the gas-phase reaction ReCl6 → ReCl5 + Cl was studied in PBE0-D3(BJ) (remark: spin-orbit coupling is treated only roughly), where its interatomic distance from rhenium to the chlorine atom of the leaving ligand in the reactant equals 2.269 Å, its total WMBO to the leaving ligand equals 0.88, its inverse compliance constant of the breaking bond equals 191 N/m, its q_Bader(leaving ligand) in the reactant equals -0.37 e and its electronic dissociation energy to unrelaxed fragments equals 219 kJ/mol.